Calculations on AsS (Cmc2$_{1}$, orthorhombic) with rev-vdW-DF2 yield a D(E) averaged from about 0.4 eV below to about 0.4 eV above E$_{F}$ of 0.430 states/eV per atom and a relative energy E$_{rel}$ (reference: C2/c structure) of 210.0 meV/atom.
With DFT (PBEsol), we obtain for Hf$_{4}$Pt$_{2}$In$_{5}$ (P2/m, monoclinic) (-2.25% biaxial strain parallel to (001)) a D(E) averaged from about 0.4 eV below to about 0.4 eV above E$_{F}$ of 0.549 states/eV per atom, an elastic strain energy of 8.762 meV/atom and a direction-averaged in-plane stress σ$_{ip}$ (positive for tension) of -3.213 GPa.
Calculations on Ag$_{3}$ZrSe$_{4}$ (Pmm2, orthorhombic) with optB88-vdW yield a D(E) averaged from about 0.4 eV below to about 0.4 eV above E$_{F}$ of 0.418 states/eV per atom.
With vdW-DF-C09, we obtain for InGa$_{6}$N$_{4}$Sb$_{3}$ (Cm, monoclinic) a D(E) averaged from about 0.4 eV below to about 0.4 eV above E$_{F}$ of 0.234 states/eV per atom.
Calculations on Ta4HfSSe9 (R3m) with rVV10 yield a D(E) averaged from about 0.4 eV below to about 0.4 eV above E$_{F}$ of 0.607 states/eV per atom.
Calculations on NiPdIn$_{2}$ (Pmm2, orthorhombic) with DFT (PBEsol) yield a D(E) averaged from about 0.4 eV below to about 0.4 eV above E$_{F}$ of 0.416 states/eV per atom.
Calculations on Nb$_{3}$Co$_{4}$Ge$_{4}$ (Immm, orthorhombic) with vdW-DF yield a D(E) averaged from about 0.4 eV below to about 0.4 eV above E$_{F}$ of 0.720 states/eV per atom.
With DFT (PBEsol), we obtain for La$_{2}$AsSe (Pmmn, orthorhombic) a D(E) averaged from about 0.4 eV below to about 0.4 eV above E$_{F}$ of 0.425 states/eV per atom.
Calculations on Mn$_{5}$Co$_{6}$Si (Immm, orthorhombic) with r2SCAN meta-GGA yield a D(E) averaged from about 0.4 eV below to about 0.4 eV above E$_{F}$ of 0.543 states/eV per atom, a spin polarization P close to the Fermi level of 78.68 % and a highest spin magnetic moment among all atomic sites of 3.098 Bohr magnetons.
Calculations on Ge$_{3}$Sc$_{2}$Se$_{3}$Te$_{3}$ (R3m, rhombohedral) (+1.2% biaxial strain parallel to (0001)) with r²SCAN+rVV10 yield a D(E) averaged from about 0.4 eV below to about 0.4 eV above E$_{F}$ of 0.221 states/eV per atom, an elastic strain energy of 2.237 meV/atom and a direction-averaged in-plane stress σ$_{ip}$ (positive for tension) of 1.141 GPa.
Calculations on YLu$_{2}$Sc$_{3}$Pd$_{6}$ (Immm, orthorhombic) (uniaxial strain ε = +1% along [001]) with HISS yield a D(E) averaged from about 0.4 eV below to about 0.4 eV above E$_{F}$ of 0.476 states/eV per atom.
Calculations on ordered Hf$_{0.5}$Ti$_{0.5}$Te$_{2}$ (P2/c, monoclinic) with HSE06+D3(BJ) yield a D(E) averaged from about 0.4 eV below to about 0.4 eV above E$_{F}$ of 0.249 states/eV per atom.
With DFT-LDA, we obtain for TaCoTe5 (Cmcm) a D(E) averaged from about 0.4 eV below to about 0.4 eV above E$_{F}$ of 0.646 states/eV per atom.
With revTPSS, we obtain for RuCo2Ni2Si10 (R3m) a D(E) averaged from about 0.4 eV below to about 0.4 eV above E$_{F}$ of 0.262 states/eV per atom.
With HSE12s, we obtain for Ta11Mo (Immm) a D(E) averaged from about 0.4 eV below to about 0.4 eV above E$_{F}$ of 0.997 states/eV per atom.
With DFT (PBEsol), we obtain for Y2C3 (I-43d) (at 4 GPa) a D(E) averaged from about 0.4 eV below to about 0.4 eV above E$_{F}$ of 0.355 states/eV per atom.
With r2SCAN meta-GGA, we obtain for SrY$_{2}$S$_{3}$ (P-3m1, trigonal) (P-3m1 configuration, 33% heteroatomic pairs) a D(E) averaged from about 0.4 eV below to about 0.4 eV above E$_{F}$ of 0.323 states/eV per atom.
With DFT (PBEsol), we obtain for Lu$_{2}$Fe$_{17}$ (R-3m, rhombohedral) a D(E) averaged from about 0.4 eV below to about 0.4 eV above E$_{F}$ of 1.282 states/eV per atom, a spin polarization P close to the Fermi level of 4.08 % and a highest spin magnetic moment among all atomic sites of 2.404 Bohr magnetons.
With DFT (PBEsol), we obtain for FeCu12In3 (P4/mmm) (+1.5% uniaxial strain along [100]) a D(E) averaged from about 0.4 eV below to about 0.4 eV above E$_{F}$ of 0.444 states/eV per atom, a spin polarization P close to the Fermi level of -33.86 %, a highest spin magnetic moment among all atomic sites of 2.609 Bohr magnetons, an elastic strain energy of 0.262 meV/atom and an axial stress under uniaxial loading (tensile positive) of 0.439 GPa.
Calculations on Mn$_{6}$S$_{3}$SeTe$_{2}$ (Cm, monoclinic) (using the Zn$_{6}$S$_{3}$SeTe$_{2}$ cell parameters) with DFT (PBEsol) (remark: doubtful: the cells may differ in a second way, such as a distortion that only some of them made, so their differences needn't come from the stated change) yield a D(E) averaged from about 0.4 eV below to about 0.4 eV above E$_{F}$ of 0.722 states/eV per atom, a spin polarization P close to the Fermi level of -23.79 % and a highest spin magnetic moment among all atomic sites of 3.869 Bohr magnetons.
Calculations on V$_{6}$Cr$_{2}$Mo$_{3}$In (Immm, orthorhombic) (under 3 GPa) with r²SCAN+SOC yield a D(E) averaged from about 0.4 eV below to about 0.4 eV above E$_{F}$ of 0.763 states/eV per atom.
Calculations on Cu$_{2}$CrSiSe$_{4}$ (Pmn2$_{1}$, orthorhombic) (+2.4% biaxial strain parallel to (100)) with r2SCAN meta-GGA yield a D(E) averaged from about 0.4 eV below to about 0.4 eV above E$_{F}$ of 0.338 states/eV per atom, a spin polarization P close to the Fermi level of 95.08 %, a highest spin magnetic moment among all atomic sites of 3.867 Bohr magnetons, an elastic strain energy of 6.806 meV/atom and a direction-averaged in-plane stress σ$_{ip}$ (positive for tension) of 1.923 GPa.
Calculations on Pt$_{2}$Ag$_{5}$Au$_{5}$ (Pmmm, orthorhombic) with revTPSS yield a D(E) averaged from about 0.4 eV below to about 0.4 eV above E$_{F}$ of 0.376 states/eV per atom.
With DFT (PBEsol), we obtain for ordered Hf$_{0.5}$Zr$_{0.5}$MoSi (Pmn2$_{1}$, orthorhombic) a D(E) averaged from about 0.4 eV below to about 0.4 eV above E$_{F}$ of 0.463 states/eV per atom, an isotropic shear modulus μ (Hill approximation) of 107.5 GPa, an aggregate Young's modulus Y (VRH) of 272.6 GPa, a Poisson's ratio (Voigt–Reuss–Hill average) of 0.268, an aggregate compressional wave velocity V$_{P}$ of 6.216 km s⁻¹ and a polycrystalline shear wave velocity of 3.501 km s⁻¹.
Calculations on ZrNbSe$_{3}$Te (Pm, monoclinic) (ε$_{biax}$ = +3% in the (001) plane, all other strains zero) with r²SCAN+rVV10 yield a D(E) averaged from about 0.4 eV below to about 0.4 eV above E$_{F}$ of 0.562 states/eV per atom, an elastic strain energy of 18.83 meV/atom and a direction-averaged in-plane stress σ$_{ip}$ (positive for tension) of 3.649 GPa.
With DFT (PBEsol), we obtain for MnCu$_{2}$Zn (P4/mmm, tetragonal) (ε$_{biax}$ = -1.5% in the (001) plane, all other strains zero) a D(E) averaged from about 0.4 eV below to about 0.4 eV above E$_{F}$ of 0.627 states/eV per atom, a highest spin magnetic moment among all atomic sites of 3.030 Bohr magnetons, an elastic strain energy of 4.580 meV/atom and a direction-averaged in-plane stress σ$_{ip}$ (positive for tension) of -4.037 GPa.
Calculations on In$_{6}$PSb$_{5}$ (Pmmm, orthorhombic) with HSE06 hybrid DFT yield a D(E) averaged from about 0.4 eV below to about 0.4 eV above E$_{F}$ of 0.447 states/eV per atom.
With DFT-LDA, we obtain for W$_{3}$TiSe$_{8}$ (P-6m2, hexagonal) a D(E) averaged from about 0.4 eV below to about 0.4 eV above E$_{F}$ of 0.176 states/eV per atom.
Calculations on BaSnCuSe$_{3}$ (P2$_{1}$/m, monoclinic) with AM05 yield a D(E) averaged from about 0.4 eV below to about 0.4 eV above E$_{F}$ of 0.453 states/eV per atom.
With DFT-LDA, we obtain for V$_{2}$W$_{4}$C$_{3}$N$_{3}$ (P3m1, trigonal) a D(E) averaged from about 0.4 eV below to about 0.4 eV above E$_{F}$ of 0.309 states/eV per atom.
With DFT (PBEsol), we obtain for AgAu5In4Sb4 (P-1) (+1.5% biaxial strain in the (100) plane) a D(E) averaged from about 0.4 eV below to about 0.4 eV above E$_{F}$ of 0.385 states/eV per atom, an elastic strain energy of 2.951 meV/atom and a direction-averaged in-plane stress σ$_{ip}$ (positive for tension) of 1.382 GPa.
With r²SCAN+rVV10, we obtain for Co$_{2}$C (Pbcn, orthorhombic) a D(E) averaged from about 0.4 eV below to about 0.4 eV above E$_{F}$ of 1.058 states/eV per atom.